Crystal, Case, Theory, Remark, Result
regular Si-O bond near the interface of nitrided SiO2 on Si(001), "0.9 Å into the amorphous SiO2 from interface 1, total charge 0, reaction: among the atoms of Si-O + H2, a step that breaks H-H and forms Si-H and O-H", RPBE + transition-state theory with a kT/h prefactor, one path at one site in one model; a more direct path may be much lower; a higher saddle may be missing; not checked against measurements, log10 of the zero-point-corrected forward rate per second (at 125 °C) -26.8; log10 of the zero-point-corrected forward rate per second (at 400 °C) -10.3; log10 of the zero-point-corrected reverse rate per second (at 125 °C) 6.5; log10 of the zero-point-corrected reverse rate per second (at 400 °C) 9.4
an O vacancy near the interface of HfO2/SiO2 on Si(001), "0.8 Å into the amorphous SiO2 from interface 3, the second interface of SiO2 with HfO2, total charge +1, reaction: H in the O vacancy → the vacancy + H on a nearby anion", HISS + transition-state theory with a kT/h prefactor, one path at one site in one model; not checked against measurements, log10 of the zero-point-corrected forward rate per second (at 125 °C) -13.1; log10 of the zero-point-corrected forward rate per second (at 400 °C) -2.3
dangling bond of Si3≡C• type near the SiO2 interface with both polar faces of 4H-SiC (model 3), "0.7 Å into the 4H-SiC from interface 2, the C face, (000-1), of 4H-SiC against SiO2, total charge 0, reaction: C• + H2 → C-H + H", LC-ωPBE + transition-state theory with a kT/h prefactor, one path at one site in one model; the same calculation in HSE06 missed its lab check, log10 of the zero-point-corrected forward rate per second (at 125 °C) 9.6; log10 of the zero-point-corrected forward rate per second (at 400 °C) 11.2; log10 of the zero-point-corrected reverse rate per second (at 125 °C) 8.9; log10 of the zero-point-corrected reverse rate per second (at 400 °C) 10.7
"V_O near the a-SiO2/a-InGaZnO4 interface, model 2", "5.4 Å into the amorphous SiO2 from interface 1, total charge 0, reaction: Si-Si + H2S → Si-SH + H-Si", HISS + transition-state theory with a kT/h prefactor, one path at one site in one model; an end point may not be fully relaxed; not checked against measurements, log10 of the zero-point-corrected forward rate per second (at 125 °C) -16.9; log10 of the zero-point-corrected forward rate per second (at 400 °C) -4.5; log10 of the zero-point-corrected reverse rate per second (at 125 °C) -10.4; log10 of the zero-point-corrected reverse rate per second (at 400 °C) -0.7
a Si dangling bond (backed by two Ge and one O) near the interface of HfO2/SiO2 on Si0.75Ge0.25(001) strained to Si, "0.4 Å into the Si0.75Ge0.25 from interface 4, the lower (001) face of Si0.75Ge0.25 against SiO2, total charge 0, reaction: among the atoms of Si-Cl + H2O, a step that breaks Si-Cl and forms Si-O, Hf-Cl and Cl-H", r2SCAN + transition-state theory with a kT/h prefactor, one path at one site in one model; a more direct path may be much lower; the reactants have a lower arrangement; not checked against measurements, log10 of the zero-point-corrected forward rate per second (at 125 °C) 8.9; log10 of the zero-point-corrected forward rate per second (at 400 °C) 10.8
"Si DB backed by three O atoms near the Si0.75Ge0.25(001)/SiO2 interface, Si0.75Ge0.25 strained to Si", "3.6 Å into the amorphous SiO2 from interface 2, total charge 0, reaction: Si• + HF → Si-F + H", RPBE + transition-state theory with a kT/h prefactor, "one path at one site in one model; the released atom ends up bonded, not free; not checked against measurements", log10 of the zero-point-corrected forward rate per second (at 125 °C) 3.6; log10 of the zero-point-corrected forward rate per second (at 400 °C) 7.6